DFT results

According to r2SCAN on r2SCAN+rVV10 geometries, an unsupported ultrathin film of rutile-phase TiO2 (P42/mnm) consisting of 6 cation planes parallel to (110) (2×1 cell, bare, doped with 1 Ba for Ti and 1 O vacancy per 38 Å² cell, dopants in the second cation layer) (remark: the same calculation in r2SCAN+rVV10 missed its lab check) has an energy change on moving Ba out of the middle of the film, negative if favorable of -0.739 eV per Ba.